{"compound": "Y2H2FBr3", "space_group": "P3m1", "system": "in the unit cell of Sc2H2FBr3", "method": "MN12-SX", "theoretical lowest direct band-gap energy E_dir [eV]": 4.618}
{"compound": "YScOS2", "space_group": "P4/nmm", "system": "in the unit cell of LaScOS2", "method": "MS0", "theoretical lowest direct band-gap energy E_dir [eV]": 0.778}